{"formula": "amorphous InGaZnO4", "case": "Zn atom (bonded to 4 O; 2.76 Å from the defect) at an O vacancy (charge +2; the missing O was bonded to 1 In, 1 Ga and 1 Zn; nearest metals In at 2.2 Å, Ga at 2.4 Å, Zn at 2.7 Å, Zn at 2.8 Å and In at 3.2 Å)", "xc": "r²SCAN", "remark": "such values missed their lab check; a learned potential made the glass", "⁶⁷Zn NMR quadrupolar coupling parameter C_Q [MHz]": 19.2, "ηQ": 0.58}